DFT-PBEsol run on TiBaAs2O8 (C2/m), As-site Si, 1 out of 8 (remark: doubtful: two programs disagree under PBEsol) finished: energy of substitution = -2.41 eV
DFT-HSE06 run on La2STe2 (Cmc21), Te-site Se (10-fold site), 1 out of 12 finished: energy of substitution = -0.58 eV
PET-OMat-S (machine-learned potential) run on Hf4CuGaC2 (P-6m2), Li substituting for Cu, 1 in 4 finished: energy of substitution = 0.57 eV
BEEF-vdW run on Sc4InSe6 (P21/m), Zn substituting for In, 1 in 4 (remark: doubtful: it includes the strain energy of another functional's geometry) finished: energy of substitution = 0.55 eV